Calculated properties

Sr2YSbO6 (space group R-3), (11-20) surface, 8.8 Å film; hybrid DFT (HSE06); average distance from each atom to its closest neighbor: 2.071 Å; slab thickness d between the centres of the outermost atoms: 7.836 Å; minimum interatomic distance: 1.892 Å
CaY4Rh5(110) (space group P4/mmm), 4.8 Å thick film; DFT (r2SCAN); average distance from each atom to its closest neighbor: 2.717 Å; slab thickness d between the centres of the outermost atoms: 2.686 Å; minimum interatomic distance: 2.619 Å
In2Ga2BAs5(100) (space group I-4m2), 4.0 Å thick film; DFT (r2SCAN); average distance from each atom to its closest neighbor: 2.331 Å; slab thickness d between the centres of the outermost atoms: 4.866 Å; minimum interatomic distance: 1.995 Å
CoCu2Al (space group R3m), (11-20) surface, 6.5 Å film; DFT (PBEsol); average distance from each atom to its closest neighbor: 2.398 Å; slab thickness d between the centres of the outermost atoms: 5.690 Å; minimum interatomic distance: 2.293 Å
Mg5Au6Ga (space group Immm), (001) surface, 20.8 Å film; DFT (r2SCAN); average distance from each atom to its closest neighbor: 2.781 Å; slab thickness d between the centres of the outermost atoms: 18.71 Å; minimum interatomic distance: 2.729 Å
4Hb-TaS2 (space group P63/mmc), 2D slab, 2L; r²SCAN+D3(BJ); average distance from each atom to its closest neighbor: 2.466 Å; height difference Δz between the highest and lowest atoms: 9.019 Å; average spacing between adjacent layers: 5.947 Å
SnTe (space group Pnma), 2D slab, thickness 1 layer; r²SCAN+rVV10; average distance from each atom to its closest neighbor: 2.895 Å; height difference Δz between the highest and lowest atoms: 3.026 Å; length of lattice vector a: 4.493 Å; b lattice parameter: 4.618 Å
Zr3RhN (space group Cmcm), (110) surface, 9.4 Å film; DFT (r2SCAN); average distance from each atom to its closest neighbor: 2.288 Å; slab thickness d between the centres of the outermost atoms: 8.363 Å; minimum interatomic distance: 2.063 Å
Cd2ZnSSe2(11-20) (space group P3m1), 6.2 Å thick film; hybrid DFT (HSE06); average distance from each atom to its closest neighbor: 2.452 Å; slab thickness d between the centres of the outermost atoms: 4.708 Å; minimum interatomic distance: 2.263 Å
BaAgBi(11-20) (space group P-6m2), 7.3 Å thick film; DFT (r2SCAN); average distance from each atom to its closest neighbor: 3.010 Å; slab thickness d between the centres of the outermost atoms: 5.279 Å; minimum interatomic distance: 2.762 Å
Hf2Au3, film with its surfaces parallel to the (110) planes, around 7 angstroms thick, outermost gold swapped out for mercury; DFT (PBEsol); average distance from each atom to its closest neighbor: 2.824 Å; height difference Δz between the highest and lowest atoms: 5.752 Å; substituent–host NN distance in the slab: 2.923 Å
Fe3Al4(100) (space group I4/mmm), 7.4 Å thick film; DFT (PBEsol); average distance from each atom to its closest neighbor: 2.456 Å; slab thickness d between the centres of the outermost atoms: 6.256 Å; minimum interatomic distance: 2.367 Å